Simulation summary

When K2(ClF4)(HF2) [P-1] (gap: G0W0) is calculated with the Bethe-Salpeter equation (on r2SCAN's bands), the BSE binding energy of the lowest singlet exciton is 4.806 eV, the E(first bright exciton) − E(S1) is 2313 meV, the energy difference ΔE between the first non-dark singlet state and the lowest singlet state is 1850 meV, the total oscillator strength f_tot of the first bright exciton is 0.77 per nm³, the oscillator strength of the first bright exciton along its strongest polarization direction is 2.3 per nm³ and the ΔEST is 823.4 meV.